Calculated properties

- bare NiAl(110), ordered monolayer of the carboxylic acid C7HF5O2 (R-COOH → RCOO* + ½ H2, R = pentafluorophenyl), 4.33 molecules per nm², 2 per cell: r²SCAN+rVV10 on rev-vdW-DF2 geometries (remark: this kind of calculation missed its lab check; such changes were mostly too negative) Φ_coated − Φ_uncoated -0.36 eV
- clean copper (110) surface, ordered monolayer of the thiol C6H6S (R-SH → RS* + ½ H2, R = phenyl), 2-molecule cell, 3.19 molecules/nm²: r²SCAN+rVV10 on rev-vdW-DF2 geometries (remark: this kind of calculation missed its lab check; without the metal adatoms that real thiolates bind; such changes were mostly too negative; a thicker slab binds a little more weakly; a ring has leant over, and binds through its carbons) Φ_coated − Φ_uncoated -0.53 eV
- clean rutile SnO₂(110) slab, ordered monolayer of the carboxylic acid C12H24O2 (R-COOH → RCOO* + H*, R = undecyl, H* on a surface anion), 1-molecule cell, 2.33 molecules/nm²: r²SCAN+rVV10 on rev-vdW-DF2 geometries (remark: this kind of calculation missed its lab check; sensitive to the slab's thickness; such changes were mostly too negative) work function shift relative to the uncoated surface, from the vacuum potential step in the absence of band bending -2.05 eV
- bare Al(111), ordered monolayer of the phosphonic acid C6H7O3P (R-PO(OH)2 → RPO3H* + ½ H2, R = phenyl), 4.15 molecules per nm², 2 per cell: r²SCAN+rVV10 on rev-vdW-DF2 geometries (remark: this kind of calculation missed its lab check; such changes were mostly too negative; a thicker slab binds a little more weakly) Φ_coated − Φ_uncoated -2.06 eV
- clean niobium (110) surface, ordered monolayer of the thiol C10H5F17S (R-SH → RS* + ½ H2, R = 1H,1H,2H,2H-perfluorodecyl), 1-molecule cell, 2.61 molecules/nm²: BEEF-vdW on rev-vdW-DF2 geometries (remark: this kind of calculation missed its lab check; such changes were mostly too negative) Φ_coated − Φ_uncoated -0.83 eV
- H-terminated diamond(111), with one H on each top C atom, ordered monolayer of the alkene C14H28 (C-H* + R-CH=CH2 → C-CH2CH2R*, R = dodecyl), 1-molecule cell, 3.65 molecules/nm²: r²SCAN+rVV10 on rev-vdW-DF2 geometries (remark: this kind of calculation missed its lab check; such changes were mostly too negative) work function shift relative to the uncoated surface, from the vacuum potential step in the absence of band bending -0.35 eV
- clean gold (111) surface, ordered monolayer of the carboxylic acid C8H8O2 (R-COOH → RCOO* + ½ H2, R = benzyl), 2-molecule cell, 4.58 molecules/nm²: BEEF-vdW on rev-vdW-DF2 geometries (remark: this kind of calculation missed its lab check; such changes were mostly too negative; without the herringbone reconstruction) Φ_coated − Φ_uncoated -0.36 eV
- bare Ru(10-10), ordered monolayer of the amine C12H27N (R-NH2 → RNH2*, R = dodecyl), 3.49 molecules per nm², 2 per cell: r²SCAN+rVV10 on rev-vdW-DF2 geometries (remark: this kind of calculation missed its lab check; such changes were mostly too negative) Φ_coated − Φ_uncoated -2.34 eV
- bare wurtzite ZnO(10-10), ordered monolayer of the alcohol C18H38O (R-OH → RO* + H*, R = octadecyl, H* on a surface anion), 3.98 molecules per nm², 2 per cell: r²SCAN+rVV10 on rev-vdW-DF2 geometries (remark: this kind of calculation missed its lab check; such changes were mostly too negative; protons moved, so the layer isn't quite the equation's product) work function shift relative to the uncoated surface, from the vacuum potential step in the absence of band bending -0.86 eV
- bare (0001) surface of α-Al₂O₃, ordered monolayer of the phosphonic acid C7H9O3P (R-PO(OH)2 → RPO3H* + H*, R = benzyl, H* on a surface anion), 2-molecule cell, 5.11 molecules/nm²: BEEF-vdW on rev-vdW-DF2 geometries (remark: this kind of calculation missed its lab check; such changes were mostly too negative; protons moved, so the layer isn't quite the equation's product; the molecules pull a cation off the surface, and may etch it) work function shift relative to the uncoated surface, from the vacuum potential step in the absence of band bending -0.66 eV
- clean palladium (111) surface, ordered monolayer of the phosphonic acid C10H6F17O3P (R-PO(OH)2 → RPO3H* + ½ H2, R = 1H,1H,2H,2H-perfluorodecyl), 1-molecule cell, 3.05 molecules/nm²: optB88-vdW on rev-vdW-DF2 geometries (remark: this kind of calculation missed its lab check; r2SCAN+rVV10's magnetism here may be an artefact; such changes were mostly too negative; noisy by about 0.05 eV) Φ_coated − Φ_uncoated 0.49 eV
- clean tungsten (110) surface, ordered monolayer of the phosphonic acid C6H2F5O3P (R-PO(OH)2 → RPO3H* + ½ H2, R = pentafluorophenyl), 1-molecule cell, 2.83 molecules/nm²: optB88-vdW on rev-vdW-DF2 geometries (remark: this kind of calculation missed its lab check; such changes were mostly too negative; noisy by about 0.05 eV) Φ_coated − Φ_uncoated -1.04 eV
- silanol-terminated alpha-quartz SiO₂(0001) (9.7 OH nm⁻², all geminal), ordered monolayer of the aminosilane C10H16F9NSi (O-H* + R-SiMe2(NMe2) → O-SiMe2R* + HNMe2, R = 1H,1H,2H,2H-perfluorohexyl), 2-molecule cell, 2.44 molecules/nm²: r²SCAN+rVV10 on rev-vdW-DF2 geometries (remark: this kind of calculation missed its lab check; such changes were mostly too negative) work function shift relative to the uncoated surface, from the vacuum potential step in the absence of band bending -0.01 eV
- pristine GaN(101̄0), ordered monolayer of the carboxylic acid C3H6O2 (R-COOH → RCOO* + H*, R = ethyl, H* on a surface anion), 2-molecule cell, 2.43 molecules/nm²: rev-vdW-DF2 (remark: this kind of calculation missed its lab check; such changes were mostly too negative) work function shift relative to the uncoated surface, from the vacuum potential step in the absence of band bending -1.38 eV
- pristine RuAl(110), ordered monolayer of the sulfonic acid C6H6O3S (R-SO3H → RSO3* + ½ H2, R = phenyl), 2-molecule cell, 3.99 molecules/nm²: r²SCAN+rVV10 on rev-vdW-DF2 geometries (remark: this kind of calculation missed its lab check; r2SCAN+rVV10's magnetism here may be an artefact; such changes were mostly too negative) Φ_coated − Φ_uncoated -2.52 eV
- (0001)-oriented β-Si₃N₄ functionalized with OH (6.0 nm⁻²) and NH (6.0 nm⁻²), ordered monolayer of the silanetriol C11H24O3Si (O-H* + R-Si(OH)3 → O-Si(OH)2R* + H2O, R = undec-10-enyl), 2-molecule cell, 4 molecules/nm²: BEEF-vdW on rev-vdW-DF2 geometries (remark: this kind of calculation missed its lab check; such changes were mostly too negative; the silanes aren't cross-linked) work function shift relative to the uncoated surface, from the vacuum potential step in the absence of band bending -1.21 eV
- pristine AlN(101̄0), ordered monolayer of the carboxylic acid C13H10O2 (R-COOH → RCOO* + H*, R = biphenyl-4-yl, H* on a surface anion), 1-molecule cell, 3.24 molecules/nm²: rev-vdW-DF2 (remark: this kind of calculation missed its lab check; such changes were mostly too negative) work function shift relative to the uncoated surface, from the vacuum potential step in the absence of band bending -1.82 eV
- clean iridium (111) surface, ordered monolayer of the phosphonic acid C12H27O3P (R-PO(OH)2 → RPO3* + H2, R = dodecyl), 1-molecule cell, 5.24 molecules/nm²: BEEF-vdW on rev-vdW-DF2 geometries (remark: this kind of calculation missed its lab check; such changes were mostly too negative) Φ_coated − Φ_uncoated -1.83 eV
- clean rhodium (111) surface, ordered monolayer of the phosphonic acid C10H6F17O3P (R-PO(OH)2 → RPO3* + H2, R = 1H,1H,2H,2H-perfluorodecyl), 2-molecule cell, 3.22 molecules/nm²: optB88-vdW on rev-vdW-DF2 geometries (remark: this kind of calculation missed its lab check; such changes were mostly too negative; noisy by about 0.05 eV) Φ_coated − Φ_uncoated 1.13 eV
- clean β-Mo₂N(001), ordered monolayer of the amine C4H11N (R-NH2 → RNH2*, R = butyl), 2-molecule cell, 3.69 molecules/nm²: BEEF-vdW on rev-vdW-DF2 geometries (remark: this kind of calculation missed its lab check; r2SCAN+rVV10's magnetism here may be an artefact; such changes were mostly too negative) Φ_coated − Φ_uncoated -1.97 eV
- (0001) face of 4H-SiC fully covered with OH, one on each surface Si atom, ordered monolayer of the aminosilane C15H35NOSi (O-H* + R-SiMe2(NMe2) → O-SiMe2R* + HNMe2, R = 11-hydroxyundecyl), 1-molecule cell, 3.05 molecules/nm²: r²SCAN+rVV10 on rev-vdW-DF2 geometries (remark: this kind of calculation missed its lab check; on the hexagonally stacked one of this polytype's two terraces; such changes were mostly too negative; the uncoated slab has two close forms, which differ in work function) work function shift relative to the uncoated surface, from the vacuum potential step in the absence of band bending -0.31 eV
- bare monoclinic ZrO₂(001) substrate, ordered monolayer of the amine C8H19N (R-NH2 → RNH2*, R = octyl), 2-molecule cell, 2.48 molecules/nm²: optB88-vdW on rev-vdW-DF2 geometries (remark: this kind of calculation missed its lab check; such changes were mostly too negative; the surface may rebuild to a lower form; includes a rearrangement of the surface) work function shift relative to the uncoated surface, from the vacuum potential step in the absence of band bending -1.60 eV
- pristine MgO(100), ordered monolayer of the phosphonic acid C12H27O3P (R-PO(OH)2 → RPO3H* + H*, R = dodecyl, H* on a surface anion), 2-molecule cell, 3.25 molecules/nm²: optB88-vdW on rev-vdW-DF2 geometries (remark: this kind of calculation missed its lab check; such changes were mostly too negative) work function shift relative to the uncoated surface, from the vacuum potential step in the absence of band bending 1.06 eV
- bare β-Mo₂N-type tetragonal W₂N(001), ordered monolayer of the amine C4H11N (R-NH2 → RNH2*, R = butyl), 1-molecule cell, 5.46 molecules/nm²: BEEF-vdW on rev-vdW-DF2 geometries (remark: this kind of calculation missed its lab check; such changes were mostly too negative; its size may be too small, as electrons can leak through the layer) Φ_coated − Φ_uncoated -2.22 eV